First-principles data

| crystal | case | theory | remark | ¹⁷O quadrupolar coupling constant C_Q [MHz] |
|---|---|---|---|---|
| low-density amorphous InGaZnO4 (4.75 g/cm³) | O atom (bonded to 2 In and 1 Ga; 3.26 Å from the defect) at an O vacancy (charge +2; the missing O was bonded to 3 In and 1 Ga; nearest metals In at 2.4 Å, In at 2.6 Å, Ga at 2.7 Å, In at 3.0 Å and Zn at 3.6 Å) | LAK on r²SCAN geometries | such values missed their lab check; a learned potential made the glass; the structure isn't a minimum in HSE06; includes a lasting rearrangement of the glass | 5.10 |